With r²SCAN+rVV10 with HSE06 band edges, we obtain for P63/mmc Ti2GaN(0001) on C2/c LuNbO4(110) (remark: this method failed a lab check: a barrier's change between two metals on one substrate) an electron injection barrier of 0.63 eV and a hole injection barrier of 4.57 eV.
Calculations on the HoTl(110) [Pm-3m]/BaTiO3(100) [P4mm] interface with r²SCAN+rVV10 with HSE06 band edges (remark: this method failed a lab check: a barrier's change between two metals on one substrate; 4f levels left out) yield an electron injection barrier of 0.03 eV and a hole injection barrier of 3.26 eV.
With r²SCAN+rVV10 with HSE06 band edges, we obtain for the Ta(111) [Im-3m]/GaGeTe(0001) [R-3m] interface (remark: this method failed a lab check: a barrier's change between two metals on one substrate) an electron injection barrier of 0.81 eV and a hole injection barrier of 0.00 eV.
Calculations on I4/mcm Ta5Ge3(110) on P42/nmc HfO2(100) with r²SCAN+rVV10 yield a minimum distance across the interface d_min of 2.00 Å and an interfacial dipole of 1.21 eV.
Calculations on a film of NbN(100) [Fm-3m] on TeO2(101) [P41212] with r²SCAN+rVV10 (remark: this method failed a lab check: work of separation) yield a separation work of 1.47 J m⁻².
With r²SCAN+rVV10 with HSE06 band edges, we obtain for the ZnSnF6(01-12) [R-3]/BiAlO3(11-20) [R3c] heterojunction a hole barrier from ZnSnF6 into BiAlO3 of -3.14 eV.
With HSE06 + spin-orbit coupling, we obtain for the Al0.75In0.25N/Al0.9375In0.0625N heterojunction grown on GaN(0001) an electron barrier from Al0.75In0.25N into Al0.9375In0.0625N of 0.873 eV, a calculated band gap of Al0.75In0.25N of 3.569 eV and a calculated band gap of Al0.9375In0.0625N of 4.718 eV.
Calculations on Si→Se substitution at the WSi2(110)/Si(001) junction interface (1.12×10¹⁴ atoms/cm²) with HSE06 (remark: an idealized interface; the same calculation in r2SCAN failed its lab check) yield an n-type Schottky barrier Φ_Bn of 0.74 eV and a p-type Schottky barrier height of 0.41 eV.